DFT results

With r²SCAN, we obtain for TiW in P21/m a formation energy of -0.01 eV/atom.
Calculations on Y2FeAlO6 in P21/c, #14 with HSE yield a calculated least direct gap of 3.83 eV.
Calculations on C7H7MnN7O in Cc, #9 with r²SCAN+rVV10 yield an elastic constant (C11) of 32.3 GPa, an elastic constant (C12) of 12.3 GPa, an elastic constant (C13) of 20.5 GPa, an elastic constant (C22) of 23.0 GPa, an elastic constant (C23) of 8.2 GPa and an elastic constant (C33) of 27.5 GPa.
With r²SCAN+U+rVV10, we obtain for C10H16CoO10 in P-1, #2 a gap slope with pressure of 3.4 meV/GPa, a calculated gap slope with log volume of -0.06 eV, a calculated least direct gap slope with log volume of -0.06 eV, a log moment slope with log volume of -0.01 and a hydrostatic bulk modulus of 18.1 GPa.
Calculations on Sr2La2CuMnO8 in C2/m with r²SCAN+U yield a mean electron effective mass of 0.83 m_e.
Calculations on SrRuGe3 in P63/mmc, #194 with r²SCAN yield a plasma frequency of 1.47 eV, a rms Fermi velocity of 3.02 ×10⁵ m/s, a resistivity times mean free path of 76.0 ×10⁻¹⁶ Ω m², a lowest plasma frequency of 1.38 eV, a highest plasma frequency of 1.51 eV and a resistivity times mean free path along best axis of 72.0 ×10⁻¹⁶ Ω m².
Calculations on orthorhombic barium bromide in Pnma, #62 with r²SCAN+rVV10 shifted to the HSE06 gap yield an onset of direct absorption at 1 per μm of 5.90 eV, a calculated onset above band gap of 0.56 eV, an onset of direct absorption at 10 per μm of 6.30 eV, a direct absorption at 589 nm of 0.00 per μm and an efficiency of an ideal solar cell 0.5 μm thick by direct absorption of 0.0 %.
With r²SCAN, we obtain for VCrIrSi in F-43m, #216 a states at the Fermi level of 0.27 per eV per atom.
Calculations on C22H20N2O18U2 in P-1, #2 with r²SCAN+rVV10 yield an electrons per atom (filled shells, N 2p) of 3.4, a band centre from the valence band top (filled shells, N 2p) of -6.96 eV, an electrons per atom (filled shells, H 1s) of 0.6, a band centre from the valence band top (filled shells, H 1s) of -5.86 eV, an electrons per atom (filled shells, U 6d) of 1.7 and a band centre from the valence band top (filled shells, U 6d) of -3.65 eV.
With r²SCAN, we obtain for YUPt6 in P4/mmm, #123 a site moments (U) of 1.59 μB.
With r²SCAN+U+rVV10, we obtain for CdMnIn2Cl6 in R-3, #148 a calculated least direct gap of 3.03 eV.
Calculations on SrSn(PO4)2 in P-3, #147 with r²SCAN yield a calculated least direct gap of 4.99 eV and a calculated band gap with spin-orbit coupling of 4.72 eV. Measurements on SrSn(PO4)2 (phase not stated) find an optical gap of 3.76 eV (UV absorption edge, UV-Vis absorption).